DFT results

Mo2Ru5Co in Amm2, No. 38, (010)-plane biaxial strain: -1%; PBE; largest Ru–ligand distance in the first coordination shell: 2.828 angstrom; strain perpendicular to the (010) plane: 0.785 %
Ti2W3Cu in C2, No. 5; PET-OMAD-S (machine-learned potential); average volume per atom: 15.3 Å³/atom